compound & symmetry & method & cell volume per atom [Å³ per atom] \\
\hline
Cs3GaGe2O7 & C2/c & r2SCAN & 19.9 \\
TiLiSi2O6 clinopyroxene & C2/c & r2SCAN+U & 10.7 \\